Simulation summary

compound	symmetry	case	method	DOS near E<sub>F</sub> (about ±0.4 eV) [states/eV per atom]	strain energy [meV atom⁻¹]	average in-plane stress (σ<sub>xx</sub> + σ<sub>yy</sub>)/2 (tensile > 0) [GPa]
MoSn3S8	R-3m	-1.2% biaxial strain in the (0001) plane	DFT-PBE	0.484	1.690	-0.855